Calculated properties

HfCl4 adsorbed on a full inhibitor layer of 1,3-dimethylimidazol-2-ylidene (bound by IMe + H* → C5H9N2*; 0.8 per nm²) on OH-terminated amorphous HfO2 (6.7 OH nm⁻²) (1.19 nm² cell) was studied in transition-state theory on rev-vdW-DF2//r2SCAN+rVV10 (remark: not checked against measurements; one patch of a glass that a learned potential made; with estimated vibrations), where its Arrhenius parameter Ea of molecular desorption at 250 °C equals 2.80 eV, its log10 of the first-order rate constant for molecular desorption in s⁻¹ at 150 °C equals -15.2, its log10 of the first-order rate constant for molecular desorption in s⁻¹ at 250 °C equals -8.8 and its log10 of the first-order rate constant for molecular desorption in s⁻¹ at 350 °C equals -4.4.